Ge$_5$N$_8$Si (R$\bar{3}$m, No. 166), neutral vacant Ge site (4-fold site), 28-site supercell, all Δμ = 0 relative to the elemental phases by r2SCAN (remark: doubtful: it includes the strain energy of another functional's geometry) -> E$_f$ 8.65 eV
W2MoGeSi5 (Fmm2), neutral Si vacancy (next to 3 Ge, 3 Mo, 2 Si and 2 W), 27-atom cell, from the pure elements by PET-OMat-S (machine-learned potential) -> E$_f$ 1.82 eV
wurtzite BeO (P63mc), neutral Be vacancy, 36-atom cell, Be-rich by PBEsol -> E$_f$ 8.85 eV
Ge$_2$Si$_3$Sn (Imm2, No. 44), neutral vacant Ge site (next to 2 Ge and 2 Sn), 30-site supercell, all Δμ = 0 relative to the elemental phases by r2SCAN (remark: doubtful: it includes the strain energy of another functional's geometry) -> E$_f$ 2.13 eV
RhTe (P63/mmc), neutral N interstitial, 32-atom cell, Rh-rich by PET-MAD-S 1.6 (machine-learned potential) -> E$_f$ 2.63 eV
CGe$_2$Si$_3$ (P3m1, No. 156), neutral vacant Ge site (site 1 of 4), 36-site supercell, all Δμ = 0 relative to the elemental phases by LDA (remark: doubtful: it includes the strain energy of another functional's geometry) -> E$_f$ 2.39 eV
CNZr$_3$ (R3c, No. 161), neutral vacant N site, 30-site supercell, all Δμ = 0 relative to the elemental phases by PBEsol -> E$_f$ 3.91 eV
In$_2$PSb (P3m1, No. 156), neutral Sb-on-P antisite defect, 36-site supercell, all Δμ = 0 relative to the elemental phases by LDA (remark: doubtful: it includes the strain energy of another functional's geometry) -> E$_f$ -0.26 eV
Zn2SSe (R3m), neutral S vacancy, 28-atom cell, from the pure elements by PET-OMAD-S (machine-learned potential) -> E$_f$ 3.64 eV
GeSSe (P3m1), neutral Se-on-S antisite (site 1 of 2), 24-atom cell, from the pure elements by PBE+D3(BJ) -> E$_f$ 0.24 eV
FeNiPt$_2$ (P4/mmm, No. 123), neutral Pt-on-Fe antisite defect, 32-site supercell, all Δμ = 0 relative to the elemental phases by PBEsol -> E$_f$ 0.53 eV
CNNb$_2$ (P$\bar{3}$m1, No. 164), neutral C-on-N antisite defect, biaxially strained by +2% in the (0001) plane, supercell of 36 atoms, pure-element chemical potentials by WC (remark: doubtful: it includes the strain energy of another functional's geometry) -> E$_f$ 1.59 eV
HfTiO4 (P21/m), neutral Hf-on-Ti antisite, 24-atom cell, from the pure elements by SevenNet-l3i5 (machine-learned potential) -> E$_f$ -1.04 eV
GeO$_8$Si$_3$ (Cmmm, No. 65), neutral vacant O site (site 2 of 3), 24-site supercell, all Δμ = 0 relative to the elemental phases by LDA (remark: doubtful: it includes the strain energy of another functional's geometry) -> E$_f$ 5.84 eV
TaMoN2 (P3), neutral Mo vacancy (site 2 of 3), 36-atom cell, from the pure elements by r2SCAN -> E$_f$ -1.08 eV
Ga3AlN3As (P3m1), neutral Ga vacancy (next to 3 N), 32-atom cell, from the pure elements by PET-OMat-S (machine-learned potential) -> E$_f$ 0.20 eV
Sn3Ge2Si (P3m1), neutral Si vacancy, 24-atom cell, from the pure elements by PBEsol -> E$_f$ 0.08 eV
O$_7$Sc$_2$SiTi (Cm, No. 8), neutral vacant O site (site 4 of 5), 33-site supercell, all Δμ = 0 relative to the elemental phases by LDA (remark: doubtful: it includes the strain energy of another functional's geometry) -> E$_f$ 6.74 eV
KMgP (Cmme, No. 67), neutral interstitial Cu, -4.5% biaxial strain in the (110) plane of the ordered structure, 24-atom supercell, referenced to the pure elements by PBEsol -> E$_f$ 2.69 eV
Ge$_3$Si$_3$Sn$_2$ (P1, No. 1), neutral vacant Ge site (next to 2 Ge and 2 Si), 32-site supercell, all Δμ = 0 relative to the elemental phases by PBEsol -> E$_f$ 1.81 eV
Ti2AlC MAX phase (P63/mmc), neutral Ti vacancy, 32-atom cell, from the pure elements by PW91 (remark: doubtful: it includes the strain energy of another functional's geometry) -> E$_f$ 5.54 eV
copper(I) sulfate (Fddd, No. 70), neutral S-on-Cu antisite defect, 28-site supercell, all Δμ = 0 relative to the elemental phases by MACE-MPA-0+D3(BJ) (machine-learned potential) -> E$_f$ 0.66 eV
KLiTe (P4/nmm, No. 129), neutral Te interstitial, biaxially strained by +1.5% in the (001) plane, supercell of 24 atoms, pure-element chemical potentials by PET-OMat-S (machine-learned potential) -> E$_f$ 1.51 eV
GeSi5 (Imm2), neutral Ge vacancy, 30-atom cell, Ge-rich by r2SCAN -> E$_f$ 4.03 eV
Pb3Sn2S4Se (Cm), neutral Pb vacancy (site 3 of 3), 30-atom cell, from the pure elements by PET-MAD-S 1.6 (machine-learned potential) -> E$_f$ 1.17 eV
Al$_2$Rh (P4/mmm, No. 123), neutral vacant Al site, Al-rich limit, 24-atom supercell by LDA (remark: doubtful: it includes the strain energy of another functional's geometry) -> E$_f$ 1.96 eV
S$_4$Se$_3$Sn$_4$Te (P3m1, No. 156), neutral vacant Se site (site 2 of 3), 36-site supercell, all Δμ = 0 relative to the elemental phases by PBE+D3(BJ) -> E$_f$ 1.31 eV
HZO (Pc, No. 7), neutral vacant O site (site 1 of 4), 24-site supercell, all Δμ = 0 relative to the elemental phases by MACE-MPA-0 (machine-learned potential) -> E$_f$ 5.99 eV
MoSSe (P3m1, No. 156), neutral vacant Mo site (site 1 of 4), 36-site supercell, all Δμ = 0 relative to the elemental phases by PBE+D3(BJ) -> E$_f$ 5.75 eV
MoOSe (P2$_1$3, No. 198), neutral Mo-on-Se antisite defect, 24-site supercell, all Δμ = 0 relative to the elemental phases by rev-vdW-DF2 (remark: doubtful: it includes the strain energy of another functional's geometry) -> E$_f$ 2.29 eV
AlIn$_2$P$_3$ (P3m1, No. 156), neutral In interstitial, 24-site supercell, all Δμ = 0 relative to the elemental phases by r2SCAN -> E$_f$ 4.39 eV
jadeite (AlNaO$_6$Si$_2$) (C2/c, No. 15), neutral vacant Si site, 40-site supercell, all Δμ = 0 relative to the elemental phases by PBEsol+D3(BJ) (remark: doubtful: it includes the strain energy of another functional's geometry) -> E$_f$ 15.19 eV